First-principles data

According to LAK on r²SCAN geometries, an In atom (bonded to 5 O at 2.04 to 2.23 Å) (the higher in coupling of 2 such) in a-InGaZnO₄ at a low density of 4.75 g/cm³ (sample 8, generated by quenching, no defect introduced) (remark: such values missed their lab check, which had only other elements; a learned potential made the glass) has a ¹¹⁵In quadrupolar coupling constant C_Q of 188 MHz.
According to HSE06 on r²SCAN geometries, an In atom (bonded to 5 O; 2.57 Å from the defect) at an O vacancy holding two H (charge +2; as one H on metal and a hydroxyl; the missing O was bonded to 3 In; nearest metals In at 1.9 Å, In at 2.1 Å, In at 2.3 Å, In at 3.1 Å and Ga at 3.3 Å) in amorphous 2:1:1 indium-gallium-zinc oxide (remark: such values missed their lab check, which had only other elements; a learned potential made the glass) has a ¹¹⁵In quadrupolar coupling constant C_Q of 223 MHz.
At the HSE06 on r²SCAN geometries level, an In atom (bonded to 6 O at 2.12 to 2.40 Å) in amorphous 10:1:1 indium-gallium-zinc oxide (sample 4, generated by quenching, no defect introduced) (remark: such values missed their lab check, which had only other elements; a learned potential made the glass) shows a ¹¹⁵In quadrupolar coupling constant C_Q of -198 MHz.
According to r2SCAN meta-GGA, an In atom (with a share of the trapped electrons; neighbours O at 2.08, 2.13, 2.17 and 2.59 Å; nearest metal In at 2.89 Å; 1.43 Å from the defect) at an O vacancy holding one H (charge -1; as H on metal; the missing O was bonded to 3 In; nearest metals In at 1.4 Å, In at 1.9 Å, In at 2.3 Å, In at 3.1 Å and In at 3.8 Å) in amorphous In2O3 (remark: such values missed their lab check, which had only other elements; a learned potential made the glass; metals trap two of the electrons, and in HSE06 such forms are almost never as stable as charge +1) has a ¹¹⁵In quadrupolar coupling constant C_Q of 245 MHz and a ηQ of 0.68.
According to r2SCAN meta-GGA, an In atom (bonded to 4 O; 3.60 Å from the defect) at an O vacancy holding one H (charge +1; as H on metal; the missing O was bonded to 1 Ga and 2 Zn; nearest metals Ga at 1.8 Å, Zn at 2.0 Å, Zn at 2.3 Å, Zn at 2.9 Å and Zn at 3.2 Å) in amorphous 5:1:3 indium-gallium-zinc oxide (remark: such values missed their lab check, which had only other elements; a learned potential made the glass) has a ¹¹⁵In quadrupolar coupling constant C_Q of -296 MHz and a ηQ of 0.58.
According to r2SCAN meta-GGA, an In atom (bonded to 5 O; to 6 O without the defect; 3.96 Å from the defect) at an O vacancy (charge +2; the missing O was bonded to 1 In and 3 Ga; nearest metals Ga at 2.2 Å, In at 2.3 Å, Ga at 2.5 Å, Ga at 2.6 Å and Ga at 3.0 Å) in amorphous 1:3:2 indium-gallium-zinc oxide (remark: such values missed their lab check, which had only other elements; a learned potential made the glass) has a ¹¹⁵In quadrupolar coupling constant C_Q of 153 MHz and a ηQ of 0.82.
According to HSE06 on r²SCAN geometries, an In atom (bonded to 5 O; to 6 O without the defect; 2.25 Å from the defect) at an O vacancy (charge 0; the missing O was bonded to 4 In; nearest metals In at 1.7 Å, In at 2.1 Å, In at 2.2 Å, In at 2.4 Å and Ga at 3.4 Å) in amorphous 3:1:2 indium-gallium-zinc oxide (remark: such values missed their lab check, which had only other elements; a learned potential made the glass; includes a lasting rearrangement of the glass) has a ¹¹⁵In quadrupolar coupling constant C_Q of -275 MHz.
At the HSE06 on r²SCAN geometries level, an In atom (bonded to 5 O; 3.68 Å from the defect) at interstitial H (charge -1; as H on metal; nearest metals Zn at 1.7 Å, In at 2.1 Å, Ga at 2.2 Å, In at 3.2 Å and In at 3.7 Å) in amorphous 4:1:1 indium-gallium-zinc oxide (remark: such values missed their lab check, which had only other elements; a learned potential made the glass; usually not the lowest form at this charge; includes a lasting rearrangement of the glass) shows a ¹¹⁵In quadrupolar coupling constant C_Q of -153 MHz.
At the LAK on r²SCAN geometries level, an In atom (with a share of the trapped electrons; neighbours O at 2.17, 2.18 and 2.28 Å; nearest metal Zn at 2.75 Å; 3.66 Å from the defect) at interstitial H (charge -1; as a hydroxyl; nearest metals Zn at 2.5 Å, Zn at 2.5 Å, Zn at 2.6 Å, Ga at 2.7 Å and In at 2.8 Å) in amorphous 1:1:2 indium-gallium-zinc oxide (remark: such values missed their lab check, which had only other elements; a learned potential made the glass; metals trap two of the electrons, and in HSE06 such forms are almost never as stable as charge +1; includes a lasting rearrangement of the glass) shows a ¹¹⁵In quadrupolar coupling constant C_Q of -392 MHz and a ηQ of 0.37.
At the LAK on r²SCAN geometries level, an In atom (bonded to 5 O at 2.07 to 2.19 Å) in amorphous 5:1:6 indium-gallium-zinc oxide (sample 3, generated by quenching, no defect introduced) (remark: such values missed their lab check, which had only other elements; a learned potential made the glass) shows a ¹¹⁵In quadrupolar coupling constant C_Q of 152 MHz.
At the HSE06 on r²SCAN geometries level, an In atom (bonded to 6 O at 2.12 to 2.41 Å) in amorphous In-Zn oxide (In:Zn = 2:1) (defect-free, quenched sample 1) (remark: such values missed their lab check, which had only other elements; a learned potential made the glass) shows a ¹¹⁵In quadrupolar coupling constant C_Q of -203 MHz.
At the LAK on r²SCAN geometries level, an In atom (bonded to 6 O; to 5 O without the defect; 2.81 Å from the defect) at interstitial H (charge +1; as a hydroxyl; nearest metals In at 2.6 Å, In at 2.7 Å, In at 2.8 Å, In at 2.9 Å and In at 3.0 Å) in amorphous In-Ga-O with In:Ga = 3:1 (remark: such values missed their lab check, which had only other elements; a learned potential made the glass; includes a lasting rearrangement of the glass) shows a ¹¹⁵In quadrupolar coupling constant C_Q of -249 MHz.
According to LAK on r²SCAN geometries, an In atom (bonded to 5 O; 3.24 Å from the defect) at interstitial H (charge -1; as H on metal; nearest metals In at 1.9 Å, In at 2.1 Å, In at 2.9 Å, In at 3.2 Å and In at 3.7 Å) in amorphous 3:1:1 indium-gallium-zinc oxide (remark: such values missed their lab check, which had only other elements; a learned potential made the glass; usually not the lowest form at this charge; includes a lasting rearrangement of the glass) has a ¹¹⁵In quadrupolar coupling constant C_Q of -324 MHz.
According to LAK on r²SCAN geometries, an In atom (neighbours O at 2.11, 2.13, 2.15 and 2.19 Å; H at 1.83 Å; nearest metal Ga at 3.09 Å; 1.83 Å from the defect) at an O vacancy holding one H (charge +1; as H on metal; the missing O was bonded to 1 In and 3 Ga; nearest metals Ga at 2.1 Å, Ga at 2.1 Å, In at 2.2 Å, Ga at 2.4 Å and Ga at 3.2 Å) in amorphous In-Ga-O with In:Ga = 1:2 (remark: such values missed their lab check, which had only other elements; a learned potential made the glass) has a ¹¹⁵In quadrupolar coupling constant C_Q of 272 MHz and a ηQ of 0.34.